First-principles data

CFN in Pmmn by PBEsol+D3(BJ) => electron band mass 1.70 m_0
C9H7N3 in P-1 by DFT (LDA) => electron band mass 1.74 m_0